According to r2SCAN+rVV10 on rescaled r2SCAN geometries, one C atom captured by the Ir monovacancy in tetragonal IrO2 (space group P4_2/mnm) (carbon with 3 O in its first coordination shell) (remark: not checked against measurements) has a binding energy of interstitial C to the vacancy (positive if they attract, without zero-point energy) of 5.40 eV and a binding energy of interstitial C to the vacancy (positive if they attract, with zero-point energy from r2SCAN) of 5.37 eV.
According to r2SCAN, one C atom captured by the Mo monovacancy in hexagonal MoP (space group P-6m2) (C with 3 P and 1 Mo neighbors) (remark: not checked against measurements) has a binding energy of interstitial C to the vacancy (positive if they attract, without zero-point energy) of 1.76 eV and a binding energy of interstitial C to the vacancy (positive if they attract, with zero-point energy) of 1.72 eV.
According to RPBE on rescaled r2SCAN geometries, C trapped at a vacancy of Ti in TiAlN2 (space group I41/amd) (C next to 1 N, one Al atom moved from its own site to a site of Ti, host N displaced off the lattice sites) (remark: not checked against measurements; a site further from the vacancy may bind it more; the lone vacancy reconstructs, with one Al atom moved from its own site to a site of Ti) has a binding energy of interstitial C to the vacancy (positive if they attract, without zero-point energy) of 0.05 eV and a binding energy of interstitial C to the vacancy (positive if they attract, with zero-point energy from r2SCAN) of 0.05 eV.